Simulation summary

According to SevenNet-l3i5 (machine-learned potential), CuHgO2 in P3m1 (remark: doubtful: it relaxed to a cell whose proportions differ from the given one's by over 8%) has a frequency of the lowest Γ-point optical mode (negative values denote imaginary frequencies) of 30.39 cm⁻¹. According to DFT (PBEsol), BaPbZr2O6 in I4mm (+0.5% uniaxial strain along [100]) (remark: doubtful) has a hole eff. mass (directional harmonic avg.) of 1.125 m_0. According to mBJ, Mg2ScGa3O8 in R-3m (remark: doubtful) has a hole eff. mass (directional harmonic avg.) of 2.181 m_0. According to PBE+U, MnFeCO4 in Pnma has a formation enthalpy of -1.80 eV/atom. At the rVV10 level, an ultrathin sheet of ordered As2S0.5Se2.5 shows an E_vac − E_CBM of 4.62 eV. At the DFT (PBEsol) level, Hf2Nb3N5 in I4/mmm shows a mean density of states in a window of roughly ±0.2 eV centred on EF of 0.397 states/eV per atom. According to DFT-LDA, SbGaAs2 in P3m1 has an elastic tensor component C44 of -27.41 GPa. According to DFT-LDA, CsTiBr3 in P6_3/mmc (remark: doubtful: the k-mesh, or the interpolation on it, may be too coarse) has a magnetic moment of 0.26 μ_B/atom. At the HSE06@PBE level, NaInGeF6 in F-43m shows a computed energy band gap of 5.13 eV. According to DFT (PBEsol), Sn3Ge in C2/c (-3.6% biaxial strain in the (001) plane, other dimensions held) has a mean density of states in a window of roughly ±0.2 eV centred on EF of 0.462 states/eV per atom and an average in-plane stress (tensile positive) of -5.796 GPa. At the DFT (PBE) level, HfTlAlP2 in P-4m2 shows a cell volume per atom of 26.4 Å3/atom. At the DFT (PBEsol) level, Mo3C2Si in P6_3/mmc shows a formation enthalpy of -0.10 eV/atom. According to PBEsol+D3(BJ), zinc blende tin carbide in F-43m (-0.8% uniaxial strain along [110]) has a computed Eg (direct) of 0.881 eV. At the MACE-MPA-0 (machine-learned potential) level, ordered Ba0.5Sr0.5HfS3 in P-6m2 shows a cell volume per atom of 25.6 Å3/atom. According to PET-OMat-S+D3(BJ) (machine-learned potential), BiSbSe2Te in R3m (-1.5% biaxial strain in the (0001) plane) has a strain energy Es of 2.189 meV atom⁻¹ and an average in-plane stress (tensile positive) of -0.828 GPa. According to PBE+D3(BJ), MoSTe in P3m1 (+1.6% biaxial strain in the (0001) plane) has a unit-cell parameter a of 3.373 Å, a unit cell dimension c of 25.55 Å, a mass density of 6.745 g/cm3, an avg. NN distance rNN of 2.549 Å, a smallest first-neighbour distance of molybdenum of 2.426 Å and a largest Mo–ligand distance in the first coordination shell of 2.720 Å. At the DFT (PBEsol) level, MnFe3Ni4 in P2/m (+0.75% biaxial strain in the (001) plane) shows a largest Mn–ligand distance in the first coordination shell of 2.503 Å and an out-of-plane strain ε⊥ for the (001) orientation of -0.315 %. According to PW91, Ti6BSi2 in P-62m (+4.5% shear strain between [1-100] and [0001]) (remark: doubtful: it includes the strain energy of another functional's geometry) has a strain energy Es of 11.17 meV atom⁻¹. According to DFT (PBE), MoW2N3 in I4/mmm has a cell volume per atom of 10.4 Å3/atom. According to PBE+D3(BJ), tetragonal BiOI in P4/nmm has a computed energy band gap of 1.60 eV. Experimentally, BiOI (P4/nmm) has a band gap of 1.86 eV. According to DFT (PBE), half-Heusler TiNiSi (-3.6% biaxial strain in the (110) plane) has a strain energy Es of 42.35 meV atom⁻¹ and an average in-plane stress (tensile positive) of -13.64 GPa. According to DFT (PBE), NiAgCuAl in F-43m has a cell volume per atom of 13.7 Å3/atom. At the DFT (PBEsol) level, ScInGaN3 in P3m1 (-2.4% biaxial strain in the (10-10) plane) shows a computed Eg (direct) of 1.867 eV. At the DFT (PBEsol) level, Hf2CoNi3Si4 in C222 (-1% uniaxial strain along [100]) shows a unit-cell parameter a of 5.177 Å, a lattice parameter b of 9.674 Å, a unit cell dimension c of 5.233 Å, a mass density of 8.925 g/cm3, an avg. NN distance rNN of 2.352 Å and a smallest first-neighbour distance of cobalt of 2.230 Å.